Computed values

fcc platinum, vacancy, lowest-energy structure on the migration pathway by RPBE (remark: the same calculation in PBEsol missed its lab check) → defect relaxation volume -6.9 Å^3
As substituting for Si at the coincidence interface of Si-terminated CoSi2(111) with two sheets of graphene, substituting on the most compressed Si site, one solute atom per 1.10 nm², matched at 3:7 surface cells, rotated by 10.9°, graphene strained by 0.1% and 0.1% by r2SCAN+rVV10 (remark: not checked against measurements; an idealized interface, with no sites tried inside the graphene) → segregation energy relative to a substitutional site in bulk CoSi2 (negative = favorable segregation) -0.03 eV
interstitial O in amorphous In-Zn oxide (In:Zn = 2:1), at a site where it rests at charge 0 as a peroxide ion, with O bonded to In at 2.20 Å, In at 2.26 Å, and O bonded to In at 2.18 Å, In at 2.26 Å, In at 2.31 Å, Fermi level at the conduction band minimum, against ½O2 by DD-PBE0 (remark: a learned potential made the glass; not checked against measurements, and a related check on crystals missed; one site in one model) → E^f (q = 0) 0.74 eV, E^f (q = -2) -0.46 eV
gas-phase reaction SnH3(NEtMe) → SnH2(NEtMe) + H by ωB97M(2)//PBE0-D3(BJ) → BDE_298 300.3 kJ/mol
initially bare bixbyite In2O3(111), after adsorbing 1.7 HCl per nm², 1.78 nm² cell by r2SCAN+rVV10 → number of broken back bonds per cell 0.0
gas-phase dissociation TeHEt → TeH + C2H5 by ωB97M-V//ωB97X-D3(BJ) (remark: not checked against measurements) → BDE(0 K) 2.10 eV
zinc-blende aluminum arsenide (F-43m), H–vacancy defect pair (H(i)–V(As)), lowest formation energy configuration for each q by hybrid DFT (HSE06) (remark: not checked against measurements) → relaxation volume in charge state 0 -17.6 Å^3, minimum dE_f/dε over defect orientations for biaxial tensile strain in the (001) plane, charge state 0 7 meV/%, largest (most positive or least negative) strain derivative of the formation energy among defect orientations, (001) biaxial tension, q = 0 248 meV/%, strain derivative of the defect formation energy for uniaxial stress along [110] (tensile strain positive), charge state 0, minimum over defect orientations 4 meV/%, strain derivative of the defect formation energy for uniaxial stress along [110] (tensile strain positive), charge state 0, maximum over defect orientations 131 meV/%
Mg at the Σ11 (113)[1-10] symmetric tilt grain boundary in fcc Cu, solute concentration per unit boundary area: 1.18 nm⁻² by RPBE (remark: the same calculation in r2SCAN missed its lab check) → impurity segregation energy at its preferred segregation site, relative to its preferred site in bulk copper (negative if bound) -0.21 eV
gas-phase dissociative ionization e⁻ + BMeF → BF⁺ + CH3 + 2 e⁻ by PBE0-D3(BJ)//ωB97X-D3(BJ) (remark: not checked against measurements) → thermochemical threshold Eth(0 K) 13.24 eV
single Sc atom on suspended single-layer 1T-ZrS2 with one V_S in the top face, relaxed adsorption geometry, approach from above by r2SCAN+rVV10 (remark: this method missed its lab check) → z coordinate relative to the sheet's mid-plane 2.37 Å
amorphous oxide with a metal composition of In:Ga:Zn = 2:2:1, In atom (neighbours O at 2.10, 2.12, 2.13 and 2.19 Å; H at 1.81 Å; nearest metal Zn at 3.11 Å; 1.81 Å from the defect) at interstitial H (charge -1; as H on metal; nearest metals In at 1.8 Å, Ga at 1.9 Å, Zn at 3.3 Å, In at 3.4 Å and In at 3.4 Å) by HSE06 ΔSCF on r2SCAN geometries (remark: not checked against measurements; a learned potential made the glass; usually not the lowest form at this charge; includes a lasting rearrangement of the glass; without the cell's charged background, about 0.2 eV higher per unit of positive charge) → In 3d core-level shift (CLS) from the mean In binding energy in the pristine film -0.15 eV
O vacancy with added H and F near the interface of amorphous HfO2 on amorphous InGa3Zn2O8, 0.2 Å into the a-HfO2 from interface 1 by hybrid DFT (HSE06) (remark: one site in one model; includes a wider rearrangement of the stack; a lower structure may be missing; not checked against measurements) → defect passivation energy versus isolated H2 and F2 molecules, negative if exothermic, EF at mid-gap of amorphous InGa3Zn2O8 -4.23 eV, passivation reaction energy (negative if exothermic) from HF (Fermi level at mid-gap of amorphous InGa3Zn2O8) -1.32 eV
aqueous conversion of [Zn(NH3)3(H2O)3]²⁺ (octahedral, singlet) to [Zn(NH3)3(H2O)2]²⁺ (trigonal bipyramidal, singlet), water gained or lost referenced to the liquid by ωB97M-V/SMD//B3LYP-D4 with 12 explicit outer waters and a learned potential's vibrations (remark: not checked against measurements; unsure by about 10 kJ/mol) → Gibbs energy change under standard-state conditions at 25 °C 7.0 kJ/mol
scandium trialuminide (Pm-3m), vacancy-mediated migration of Ta, replacing aluminum, with an aluminum-site vacancy as its partner by optB86b-vdW on r2SCAN geometries (remark: not checked against measurements) → solute–vacancy binding energy (positive = attractive) 0.08 eV
Ni4YP2 (P42/mnm), at the r2SCAN equilibrium geometry by r2SCAN + Boltzmann transport with a constant relaxation time (remark: this method missed its lab check on Hall coefficients for a constant mean free path) → ordinary Hall effect (OHE) coefficient in a weak a-axis magnetic field at 295 K (negative for electrons) 3.35 ×10⁻¹⁰ m³/C, ordinary Hall resistivity per unit field ρH/B at 295 K for weak B along c (negative for electron-like conduction) 8.83 ×10⁻¹⁰ m³/C, direction-averaged ordinary low-field Hall coefficient RH at 295 K (negative for electrons) 5.17 ×10⁻¹⁰ m³/C
aq. H2O2 oxidation of GeH(OH)2-SiH3 (Ge-Si bond, SiGe cluster model), 3 extra explicit H2O, [etchant] = 1 M, multistep oxidation pathway by ωB97M-V/SMD//B3LYP-D4 (remark: this method missed its lab check) → Eel(reactant complex) − Eel(separated reactants) -44.7 kJ/mol, electronic energy ΔE of transition state 1 (2 hydrogen transfers and Si–O bond formation) referenced to the free reactants 20.0 kJ/mol, electronic energy of the first intermediate relative to the separated reactants (with the bond whole) 13.3 kJ/mol, electronic energy of TS2 (Ge-Si bond cleavage and H transfer) relative to the separated reactants 29.6 kJ/mol, electronic energy of the second intermediate relative to the separated reactants (with the bond broken and nothing in its place) -35.2 kJ/mol, electronic energy of the third intermediate relative to the separated reactants (with the bond broken and nothing in its place) -33.1 kJ/mol
the transition state for diffusion of H into the ferromagnetic Co(0001) surface, 2.1 H atoms/nm², between its most stable site on the surface and that up to 2.15 Å deep by rev-vdW-DF2 → h_H above the clean-surface top atomic plane -0.23 Å, shortest d(H–Co) 1.58 Å, net charge on hydrogen (Bader partitioning) -0.27 e, change in the slab's magnetic moment -0.6 μB
shorted metal-ferroelectric-metal structure of Pca2_1 Hf0.5Zr0.5O2(001) with W(110) as top and bottom electrodes, abrupt-interface single-domain slab with 8 cation planes, ordered cation arrangement, film lattice imposed in plane on bcc W, zero of polarization at cubic fluorite, 1/2 O inserted at the top interface per topmost cation, P toward the top electrode by r2SCAN+rVV10 (remark: not checked against measurements) → P⊥(mid-film)/P⊥(bulk) 99 %
La3Sn5 (Cmcm), r2SCAN structure, axes b < a < c by r2SCAN with spin–orbit coupling → ρ₀λ product along a (constant mean free path approximation) 31.3 ×10⁻¹⁶ Ω m², (ρ₀λ)_b, constant mean free path 36.0 ×10⁻¹⁶ Ω m², c-axis ρ₀λ figure of merit in the constant-mean-free-path approximation 23.0 ×10⁻¹⁶ Ω m², resistivity-mean free path product ρλ in the constant-λ approximation (from the orientationally averaged conductivity) 29.0 ×10⁻¹⁶ Ω m²
antipolar orthorhombic (Pbca) HfO2 with Ga on 18.8% of the cation sites and compensating vacancies on 4.69% of the O sites, stress-free, one quasi-random Hf26Ga6O61 cell by DFT (r2SCAN) (remark: not checked against measurements) → relative energy (polar Pca2_1 phase = 0) -4.8 meV per formula unit
amorphous HfO2 with 6.7 OH per nm², reaction [C4H4N]* + Hf(NMe2)4 → NMe2* + [C4H4N]Hf(NMe2)3 (Hf(NMe2)4 = tetrakis(dimethylamido)hafnium) at a full inhibitor layer of pyrrole (bound by pyrrole + OH* → C4H4N* + H2O; 3.3 per nm²), less one molecule per cell,, 1.19 nm² cell by ωB97M-V//r2SCAN+rVV10 (remark: not checked against measurements; from a constrained structure, not a true saddle; one patch of a glass that a learned potential made; the products lie above the transition state) → transition-state energy referenced to the reactants at infinite separation -0.75 eV
N on O's site in amorphous In-Ga-Zn oxide (In:Ga:Zn = 1:4:1), at an O site originally bonded to Ga at 1.83 Å, Ga at 1.92 Å, Ga at 2.15 Å, Fermi level at the conduction band minimum, against ½N2 and ½O2 by HSE06 (relaxed in HSE06) (remark: a learned potential made the glass; not checked against measurements, and a related check on crystals missed; one site in one model; includes a lasting rearrangement of the glass) → E^f (q = +1) 5.58 eV
aluminum nitride (P63mc), Te substituting for N at an IDB*-type inversion domain boundary on (10-10), net charge +1 e by DFT (r2SCAN) → tellurium Bader net charge at the nearest site to the fault plane -1.61 e, distance between tellurium and its closest atom, for Te on the site nearest the fault plane 2.367 Å, Bader charge of Te far from the fault -1.61 e, nearest-neighbor distance of Te far from the fault 2.392 Å
gaseous Si(NMe2)3(OH), name: tris(dimethylamino)(hydroxy)silane by ωB97M-V without VV10//ωB97X-D3(BJ) → molecular dipole moment 1.24 D
a-Ga-Zn-O (cation ratio Ga:Zn = 1:5), Zn atom (neighbours O at 1.94, 1.94 and 2.00 Å; nearest metal Ga at 2.96 Å; 1.93 Å from the defect) at an O vacancy (charge +1; the missing O was bonded to 1 Ga and 2 Zn; nearest metals Ga at 1.8 Å, Zn at 1.9 Å, Zn at 2.6 Å, Zn at 2.8 Å and Zn at 2.9 Å) by DFT (r2SCAN) (remark: not checked against measurements; a learned potential made the glass; the isotropic part lacks core polarization; this form is never the stable one in HSE06) → isotropic ⁶⁷Zn hyperfine coupling constant 73.3 MHz, principal value of A(⁶⁷Zn) with the smallest magnitude 64.9 MHz, ⁶⁷Zn HFC tensor principal value of intermediate magnitude 68.4 MHz, ⁶⁷Zn hyperfine principal value (largest in magnitude) 86.5 MHz
an intermediate of the gas-phase ligand exchange TaBr5 + Al(CH3)2Cl → TaBr4Cl + Al(CH3)2Br, singlet, with both the old and the new bonds by ωB97M-V//ωB97X-D3(BJ) (remark: not checked against measurements) → ΔH_298 with respect to the isolated reactants -95.1 kJ/mol
Mo(110), with half a layer of O in threefold hollows (2×1), N atom (in C2H6N; bonded to 2 C, and to 2 Mo of the surface) of reacted Hf(NMe2)4 (split into C6H18HfN3 (on Mo and O) and C2H6N (on Mo)), coverage 0.89 per nm² by r2SCAN ΔSCF on r2SCAN+rVV10 geometries (remark: not checked against measurements; other products may be lower) → chemical shift of the nitrogen 1s binding energy relative to N with 2 C and one Hf as neighbours in TDMAH vapour, with the surface's pre-adsorption work function added 0.35 eV, initial-state shift ΔE_init(N 1s) relative to N bonded to 2 C and Hf in a free Hf(NMe2)4 molecule, corrected by adding the work function of the slab without adsorbate 2.78 eV, final-state (screening) part of the N 1s shift (relative to N bonded to 2 C and Hf in gaseous Hf(NMe2)4, after adding the adsorbate-free surface's work function) -2.43 eV
SiON wet-etch step in which HF2⁻ cleaves the Si-O bond of the model cluster Si(NHSiH3)(OSiH3)(OH)-OSiH3 in water, 3 additional explicit H₂O, etchant at 1 mol L⁻¹, associative reaction path by r2SCAN-D4/SMD//B3LYP-D4 (remark: this method missed its lab check; the change with temperature is unreliable) → log10 of the pseudo-first-order Eyring rate constant per bond in s⁻¹ at 80 °C and 1 mol/L etchant 5.4
β-Si3N4(0001) termination carrying 6.0 NH2 + 6.0 NH per nm², surface N atom (bonded to H and Si, and to Ti of the adsorbate; donating an H bond to N; 0.1 Å above the adsorbate-free surface's top heavy atom) beside the adsorbed product of the step N-H* + Ti(NMe2)4 → N-Ti(NMe2)3* + HNMe2, at a coverage of 0.67/nm² by r2SCAN on r2SCAN+rVV10 geometries (remark: the product may have lower forms) → ground-state Bader charge of N -1.76 e, Q_Bader of N (final state, incl. core-hole charge) -1.46 e
C54 TiSi2(001) / about 5 Å of melt-quenched TiN / C54 TiSi2(001) junction, the lowest in energy of 3 small samples, listed from the bottom up, close-packed rows parallel, with a the shortest axis and c the longest by RPBE (remark: the same calculation in r2SCAN missed its lab check; a learned potential made the glass; the film has reacted with the leads) → lowest unrelaxed work of separation among the cuts 3.20 J/m^2, rigid work of separation (between the lower TiSi2 and the TiN) 3.21 J/m², rigid work of separation (between the TiN and the upper TiSi2) 3.38 J/m²
rutile germanium dioxide, C-on-O substitution, charge-neutral by hybrid DFT (HSE06) → distance between C and its 3 nearest Ge neighbours 1.95 Å, C–Ge bond-stretching stiffness for each of the 3 Ge atoms closest to C 14.5 eV/Å²
amorphous oxide with a metal composition of In:Ga:Zn = 2:3:1, O atom (bonded to 2 Ga and 1 Zn at 1.89 to 1.97 Å), quenched structure 2, no defects by LAK on r2SCAN geometries (remark: such values missed their lab check; a learned potential made the glass; the sign means little, as η is near 1) → ¹⁷O quadrupole coupling constant (C_Q) -4.30 MHz